First-principles data

| formula | space group | system | theory | remark | substitution energy E_sub [eV] |
|---|---|---|---|---|---|
| orthorhombic MnSiN₂ | No. 33 | substitutional Ga on the Si site, on 1 of 8 sublattice sites | DFT (PBEsol) | doubtful: it includes the strain energy of another functional's geometry | 2.38 |
| orthorhombic W₂MoVS₈ | No. 25 | substitutional Al on the W site (site 2 of 2), on 1 of 4 sublattice sites | PBE+D3(BJ) | - | 2.35 |